Simulation summary

crystal  system  theory  remark  IR intensity per cell with the field normal to the surface [km/mol]
SiO$_{2}$(101) (α-cristobalite, 4.9 single silanols/nm²)  band of the O-H stretch of weakly hydrogen-bonded OH bonded to Si (one mode per cell) at the reacting site after the step Si-O-H* + HfCl4 → Si-O-HfCl3* + HCl (earlier: SiCl4 binds at O-H and loses Cl as HCl, then H2O replaces the grafted group's Cl with OH, releasing HCl (three times)), 1.6 nm² cell  r2SCAN+rVV10  not checked against measurements; the product may have lower forms  110